1. low-density amorphous InGaZnO4 (5.24 g/cm³), Ga atom (bonded to 4 O; 4.00 Å from the defect) at an O vacancy (charge +2; the missing O was bonded to 1 In, 1 Ga and 1 Zn; nearest metals Zn at 1.8 Å, In at 2.3 Å, Ga at 2.5 Å, Ga at 3.5 Å and In at 4.0 Å): r2SCAN (remark: such values missed their lab check; a learned potential made the glass; includes a lasting rearrangement of the glass) quadrupole coupling C_Q of ⁷¹Ga 25.0 MHz, field-gradient asymmetry η 0.47
2. non-crystalline Ga-Zn oxide of metal composition Ga:Zn = 1:2, Ga atom (bonded to 4 O; 3.66 Å from the defect) (the higher in coupling of 2 such) at interstitial H (charge -1; as H on metal; nearest metals Ga at 1.6 Å, Ga at 2.4 Å, Zn at 3.0 Å, Zn at 3.2 Å and Zn at 3.3 Å): r2SCAN (remark: such values missed their lab check; a learned potential made the glass; usually not the lowest form at this charge; includes a lasting rearrangement of the glass) quadrupole coupling C_Q of ⁷¹Ga 14.5 MHz, field-gradient asymmetry η 0.38
3. non-crystalline Ga-Zn oxide of metal composition Ga:Zn = 2:1, Ga atom (bonded to 4 O; 3.27 Å from the defect) at an O vacancy (charge +2; the missing O was bonded to 3 Ga; nearest metals Ga at 2.5 Å, Ga at 3.3 Å, Zn at 3.3 Å, Zn at 3.4 Å and Ga at 3.5 Å): LAK on r2SCAN geometries (remark: such values missed their lab check; a learned potential made the glass; includes a lasting rearrangement of the glass) quadrupole coupling C_Q of ⁷¹Ga -19.9 MHz
4. amorphous In-Ga oxide (In:Ga = 1:1), Ga atom (bonded to 4 O; to 5 O without the defect; 2.40 Å from the defect) at an O vacancy (charge 0; the missing O was bonded to 3 In and 1 Ga; nearest metals In at 1.7 Å, In at 2.0 Å, In at 2.4 Å, Ga at 2.4 Å and Ga at 3.4 Å): r2SCAN (remark: such values missed their lab check; a learned potential made the glass) quadrupole coupling C_Q of ⁷¹Ga 12.0 MHz, field-gradient asymmetry η 0.39
5. non-crystalline In–Ga–Zn oxide with [In]:[Ga]:[Zn] = 1:3:2, Ga atom (bonded to 4 O; 2.86 Å from the defect) at an O vacancy holding one H (charge +1; as H on metal; the missing O was bonded to 2 Ga and 1 Zn; nearest metals Ga at 1.8 Å, Ga at 1.9 Å, Zn at 2.2 Å, Ga at 2.9 Å and Zn at 3.4 Å): r2SCAN (remark: such values missed their lab check; a learned potential made the glass) quadrupole coupling C_Q of ⁷¹Ga 24.5 MHz, field-gradient asymmetry η 0.73
6. amorphous In-Ga-Zn oxide (In:Ga:Zn = 3:2:1), Ga atom (neighbours O at 1.86, 1.88, 1.94 and 2.10 Å; H at 1.63 Å; nearest metal Zn at 3.12 Å; 1.63 Å from the defect) at an O vacancy holding one H (charge +1; as H on metal; the missing O was bonded to 1 In, 2 Ga and 1 Zn; nearest metals Ga at 1.8 Å, In at 2.0 Å, Ga at 2.6 Å, Zn at 3.1 Å and Ga at 3.2 Å): HSE06 on r2SCAN geometries (remark: such values missed their lab check; a learned potential made the glass) quadrupole coupling C_Q of ⁷¹Ga -9.9 MHz, field-gradient asymmetry η 0.41
7. non-crystalline In–Ga–Zn oxide with [In]:[Ga]:[Zn] = 1:1:4, Ga atom (bonded to 4 O; 3.85 Å from the defect) at an O vacancy with one H 3.0 Å away (charge -1; as H on metal; the missing O was bonded to 1 In and 2 Zn; the metals nearest to the vacant site are In at 1.5 Å, Zn at 1.7 Å, Zn at 2.6 Å, Ga at 3.1 Å and Zn at 3.1 Å): LAK on r2SCAN geometries (remark: such values missed their lab check; a learned potential made the glass; metals trap two of the electrons, and in HSE06 such forms are almost never as stable as charge +1) quadrupole coupling C_Q of ⁷¹Ga 11.8 MHz
8. amorphous In-Ga-Zn oxide (In:Ga:Zn = 2:3:1), Ga atom (bonded to 4 O; to 5 O without the defect; 2.20 Å from the defect) at an O vacancy (charge +2; the missing O was bonded to 2 In and 2 Ga; nearest metals Ga at 2.2 Å, In at 2.4 Å, In at 2.5 Å, Ga at 3.0 Å and Ga at 3.3 Å): HSE06 on r2SCAN geometries (remark: such values missed their lab check; a learned potential made the glass) quadrupole coupling C_Q of ⁷¹Ga -14.8 MHz
9. non-crystalline In-Ga oxide of metal composition In:Ga = 1:5, Ga atom (bonded to 4 O; 3.43 Å from the defect) at interstitial H (charge +1; as a hydroxyl; nearest metals Ga at 2.3 Å, Ga at 2.6 Å, Ga at 2.8 Å, Ga at 2.8 Å and Ga at 2.8 Å): r2SCAN (remark: such values missed their lab check; a learned potential made the glass) quadrupole coupling C_Q of ⁷¹Ga 12.8 MHz, field-gradient asymmetry η 0.64
10. non-crystalline Ga-Zn oxide of metal composition Ga:Zn = 5:1, Ga atom (bonded to 4 O; 3.71 Å from the defect) at interstitial H (charge +1; as a hydroxyl; nearest metals Ga at 2.4 Å, Ga at 2.4 Å, Ga at 2.8 Å, Zn at 2.9 Å and Ga at 3.0 Å): HSE06 on r2SCAN geometries (remark: such values missed their lab check; a learned potential made the glass) quadrupole coupling C_Q of ⁷¹Ga 10.6 MHz
11. amorphous In-Ga oxide (In:Ga = 1:2), Ga atom (bonded to 4 O; 2.35 Å from the defect) at an O vacancy holding two H (charge +2; as one H on metal and a hydroxyl; the missing O was bonded to 2 In and 1 Ga; nearest metals Ga at 1.9 Å, In at 2.3 Å, In at 2.4 Å, In at 3.4 Å and Ga at 3.5 Å): HSE06 on r2SCAN geometries (remark: such values missed their lab check; a learned potential made the glass; includes a lasting rearrangement of the glass; the sign means little, as η is near 1) quadrupole coupling C_Q of ⁷¹Ga -17.3 MHz
12. non-crystalline In–Ga–Zn oxide with [In]:[Ga]:[Zn] = 2:1:2, Ga atom (bonded to 4 O at 1.80 to 1.89 Å) (the 2nd highest in coupling of 3 such), non-defective cell, melt-quench realization 6: r2SCAN (remark: such values missed their lab check; a learned potential made the glass; the sign means little, as η is near 1) quadrupole coupling C_Q of ⁷¹Ga 15.5 MHz, field-gradient asymmetry η 0.97
13. amorphous In-Ga-Zn oxide (In:Ga:Zn = 2:1:3), Ga atom (bonded to 4 O; 3.07 Å from the defect) at interstitial H (charge -1; as a hydroxyl; nearest metals Zn at 2.4 Å, Ga at 2.4 Å, Zn at 2.4 Å, Zn at 2.7 Å and Ga at 3.1 Å): r2SCAN (remark: such values missed their lab check; a learned potential made the glass; it may ionize in a larger cell; metals trap two of the electrons, and in HSE06 such forms are almost never as stable as charge +1) quadrupole coupling C_Q of ⁷¹Ga 12.1 MHz, field-gradient asymmetry η 0.77
14. non-crystalline In–Ga–Zn oxide with [In]:[Ga]:[Zn] = 1:4:1, Ga atom (bonded to 4 O; 3.13 Å from the defect) at an O vacancy holding two H (charge 0; as two H on metals; the missing O was bonded to 3 Ga and 1 Zn; nearest metals Ga at 1.7 Å, Ga at 2.0 Å, Ga at 2.4 Å, Zn at 2.7 Å and Ga at 3.5 Å): r2SCAN (remark: such values missed their lab check; a learned potential made the glass) quadrupole coupling C_Q of ⁷¹Ga 8.9 MHz, field-gradient asymmetry η 0.39
15. non-crystalline In–Ga–Zn oxide with [In]:[Ga]:[Zn] = 1:2:1, Ga atom (bonded to 4 O and 1 H; to 4 O without the defect; 1.77 Å from the defect) at interstitial H (charge -1; as H on metal; nearest metals Ga at 1.6 Å, Ga at 1.8 Å, Ga at 2.8 Å, In at 3.0 Å and Ga at 3.2 Å): HSE06 on r2SCAN geometries (remark: such values missed their lab check; a learned potential made the glass; usually not the lowest form at this charge) quadrupole coupling C_Q of ⁷¹Ga -18.9 MHz
16. amorphous In-Ga-Zn oxide (In:Ga:Zn = 1:1:2), Ga atom (bonded to 4 O; 3.61 Å from the defect) at an O vacancy holding one H (charge -1; as H on metal; the missing O was bonded to 1 In and 3 Zn; nearest metals Zn at 1.7 Å, In at 1.8 Å, Zn at 2.2 Å, Zn at 2.5 Å and Zn at 3.5 Å): HSE06 on r2SCAN geometries (remark: such values missed their lab check; a learned potential made the glass; it may ionize in a larger cell; metals trap two of the electrons, and in HSE06 such forms are almost never as stable as charge +1) quadrupole coupling C_Q of ⁷¹Ga -17.2 MHz
17. non-crystalline In–Ga–Zn oxide with [In]:[Ga]:[Zn] = 10:1:1, Ga atom (with a share of the trapped electrons; neighbours O at 1.87, 1.88 and 1.89 Å; nearest metal In at 2.76 Å; 1.61 Å from the defect) at an O vacancy with one H 2.5 Å away (charge -1; as H on metal; the missing O was bonded to 2 In and 1 Ga; the metals nearest to the vacant site are In at 1.4 Å, Ga at 1.6 Å, In at 2.2 Å, In at 3.2 Å and In at 3.5 Å): r2SCAN (remark: such values missed their lab check; a learned potential made the glass; metals trap two of the electrons, and in HSE06 such forms are almost never as stable as charge +1) quadrupole coupling C_Q of ⁷¹Ga -13.8 MHz, field-gradient asymmetry η 0.54
18. non-crystalline In-Ga oxide of metal composition In:Ga = 2:1, Ga atom (bonded to 5 O; 2.45 Å from the defect) at interstitial H (charge +1; as a hydroxyl; nearest metals In at 2.3 Å, Ga at 2.4 Å, Ga at 2.7 Å, In at 3.0 Å and In at 3.2 Å): HSE06 on r2SCAN geometries (remark: such values missed their lab check; a learned potential made the glass) quadrupole coupling C_Q of ⁷¹Ga -18.3 MHz
19. amorphous Ga-Zn oxide (Ga:Zn = 1:1), Ga atom (bonded to 4 O; 3.68 Å from the defect) at interstitial H (charge -1; as a hydroxyl; nearest metals Ga at 2.5 Å, Zn at 2.6 Å, Zn at 2.7 Å, Ga at 2.7 Å and Ga at 3.6 Å): r2SCAN (remark: such values missed their lab check; a learned potential made the glass; metals trap two of the electrons; includes a lasting rearrangement of the glass; the sign means little, as η is near 1) quadrupole coupling C_Q of ⁷¹Ga 9.9 MHz, field-gradient asymmetry η 0.91
20. amorphous In-Ga-Zn oxide (In:Ga:Zn = 3:1:2), Ga atom (neighbours O at 1.82, 1.87, 1.88, 1.93 and 2.21 Å; nearest metal Ga at 2.97 Å; 2.5 Å from the defect) at interstitial H (charge +1; as a hydroxyl; nearest metals In at 2.5 Å, Ga at 2.5 Å, In at 2.6 Å, In at 2.7 Å and Zn at 2.8 Å): r2SCAN (remark: such values missed their lab check; a learned potential made the glass) quadrupole coupling C_Q of ⁷¹Ga 18.5 MHz, field-gradient asymmetry η 0.12
21. glassy Ga2O3, Ga atom (bonded to 4 O and 1 H; to 5 O without the defect; 1.92 Å from the defect) at an O vacancy holding two H (charge +2; as one H on metal and a hydroxyl; the missing O was bonded to 3 Ga; nearest metals Ga at 1.7 Å, Ga at 2.1 Å, Ga at 2.9 Å, Ga at 3.3 Å and Ga at 3.4 Å): r2SCAN (remark: such values missed their lab check; a learned potential made the glass) quadrupole coupling C_Q of ⁷¹Ga 28.4 MHz, field-gradient asymmetry η 0.37
22. non-crystalline In–Ga–Zn oxide with [In]:[Ga]:[Zn] = 3:1:1, Ga atom (bonded to 4 O; 3.92 Å from the defect) at an O vacancy (charge 0; the missing O was bonded to 4 In; nearest metals In at 1.8 Å, In at 2.1 Å, In at 2.4 Å, In at 2.6 Å and In at 3.8 Å): HSE06 on r2SCAN geometries (remark: such values missed their lab check; a learned potential made the glass; the sign means little, as η is near 1) quadrupole coupling C_Q of ⁷¹Ga -23.6 MHz